Computed values

r²SCAN gives HfPd2Cd intermetallic in Fm-3m a B0 of 155 GPa.
r²SCAN predicts that Pd5Ag2ZnSn2 intermetallic in C2/m has a B0 of 144 GPa.
r²SCAN gives the tantalum iron boride TaFeB in P-62m a B0 of 262 GPa.
r²SCAN predicts that YMg2Ag3 intermetallic in P-3m1 has a B0 of 69 GPa.
r²SCAN gives pyrargyrite (Ag3SbS3) a B0 of 30 GPa.
r²SCAN gives Gd3Ir2In3Bi intermetallic in P-6 a B0 of 93 GPa.
GGA-PBE predicts that the vanadium manganese boride VMnB in Cmcm has a B0 of 250 GPa.
r²SCAN gives the niobium cobalt silicide NbCoSi in Pnma a B0 of 235 GPa.
r²SCAN gives the titanium copper aluminum boride Ti2CuAlB5 in Cmcm (non-spin-polarized) a B0 of 223 GPa.
r²SCAN predicts that TiVGaC in P-3m1 has a B0 of 169 GPa.
r²SCAN gives LaBeAl3 in I4mm a B0 of 79 GPa.
r2SCAN+rVV10 predicts that Th2N2Te in I4/mmm has a B0 of 87 GPa.
r2SCAN+U gives NiAl(BO3)2 in P-1 a B0 of 188 GPa.
r²SCAN predicts that the calcium molybdenum oxide CaMo2O7 in P-1 has a B0 of 19 GPa.
r²SCAN gives LaCoSi in P4/nmm a B0 of 48 GPa.
r2SCAN+rVV10 gives KSbO2 in C2/c a B0 of 36 GPa.